Compound & Space group & Method & Remark & Result \\
\hline
Zn3NCl2I & Pm & DFT (PBEsol) & doubtful & hole mass (harmonic mean over directions) 0.457 m_e \\
Sr2LaAgF8 & I4/mmm & DFT (PBEsol) & doubtful & hole mass (harmonic mean over directions) 6.468 m_e \\
Li3GaP2O8 & C2/m & r2SCAN meta-GGA & - & hole mass (harmonic mean over directions) 1.884 m_e \\
BiCoTi & F-43m & r2SCAN meta-GGA & - & hole mass (harmonic mean over directions) 0.620 m_e; shear modulus (Hill average) 62.05 GPa; Young's modulus (Hill average) 161.6 GPa; elastic constant C11 248.7 GPa; elastic constant C12 80.02 GPa \\
CuCs4Br3 & Cmmm & r2SCAN meta-GGA & doubtful & hole mass (harmonic mean over directions) 2.613 m_e \\
Cd3LiTlO4 & Cm & r2SCAN meta-GGA & doubtful & hole mass (harmonic mean over directions) 1.097 m_e \\
TaLa2LiS4O2 & P1 & r2SCAN meta-GGA & - & hole mass (harmonic mean over directions) 0.818 m_e \\
SnZn2SiAs3P & P1 & r2SCAN meta-GGA & - & hole mass (harmonic mean over directions) 0.175 m_e; highest zone-centre vibration of the computed cell 433.6 cm⁻¹; energy of mixing from Zn2SnSiAs4 and Zn2SnSiP4 in the I-4 structure 2.921 meV/atom \\
Li2K2SeTe & P4mm & HSE06 hybrid DFT & doubtful & hole mass (harmonic mean over directions) 0.730 m_e \\
TlNa2KBrCl3 & Pm & DFT (PBEsol) & - & hole mass (harmonic mean over directions) 1.287 m_e; shear modulus (Hill average) 10.43 GPa; Young's modulus (Hill average) 26.97 GPa; highest zone-centre vibration of the computed cell 171.4 cm⁻¹; energy of mixing from KNa2TlCl4 and KNa2TlBr4 in the P2/m structure 2.651 meV/atom; Poisson's ratio (Hill average) 0.293 \\
SrAcInO4 & I4mm & DFT (PBEsol) & - & hole mass (harmonic mean over directions) 0.701 m_e \\
Ga2Ba2O5 & Imma & DFT (PBEsol) & doubtful & hole mass (harmonic mean over directions) 1.919 m_e \\